First-principles data

| Formula | Space group | System | Method | Remark | Result |
|---|---|---|---|---|---|
| La3H3I2ClBr3 | Cm, No. 8 | - | r2SCAN+D3(BJ) | - | ⟨d_NN⟩ (La site, 3-fold coordination) 2.381 Å |
| Cd2Zn | Fm-3m, No. 225 | - | PET-OMat-S (machine-learned potential) | - | lowest optical phonon frequency at Γ (imaginary shown as negative) 85.37 cm-1 |
| SnAuPd4 | C2/m, No. 12 | -1.5% uniaxial strain along [001] | DFT (PBEsol) | - | lowest optical phonon frequency at Γ (imaginary shown as negative) 96.34 cm-1 |
| MgLu2O4 | Fd-3m | - | AM05 | - | CBM effective mass 0.40 m_0 |
| B20 RuGe | P213 | -0.5% uniaxial strain along [110] | SevenNet-0 (machine-learned potential) | - | energy difference ΔE with respect to the unstrained lattice 0.024 meV/atom; stress along the uniaxial loading direction (positive for tension) -0.106 GPa |
| Co2RuScC | P4/mmm, No. 123 | - | HISS | doubtful | atomic volume 12 Å3/atom |
| ZnCaRb2F6 | Fm-3m, No. 225 | - | DFT (PBEsol) | without LO-TO splitting | highest optical phonon frequency at Γ 487 cm-1 |
| Re2NiO8 | P-3m1, No. 164 | +1% biaxial strain in the (0001) plane | SCAN+rVV10 | - | magnetization M 0.2 μB/atom |
| Ag4ZnCa | F-43m, No. 216 | - | r2SCAN meta-GGA | - | atomic volume 20 Å3/atom |
| Sc4S | R-3m, No. 166 | - | r2SCAN meta-GGA | - | unit-cell parameter a 3.434 Å; unit-cell parameter c 33.52 Å; mass density 3.083 g/cm³; nearest-neighbor distance averaged over all atoms 2.855 Å |
| Al2TeSe4 | I4/m, No. 87 | -3% uniaxial strain along [110], other dimensions held | mBJ | - | calculated smallest direct gap 2.140 eV |
| ZnCaBa | P4/nmm, No. 129 | - | vdW-DF3-opt2 | - | E_f -0.2 eV atom⁻¹ |